Simulation summary

We ran MACE-MPA-0 (machine-learned potential) on La2ScAlO6 [R-3, #148] and found that its lowest optical phonon at the zone centre (negative if imaginary) is 40.32 cm⁻¹.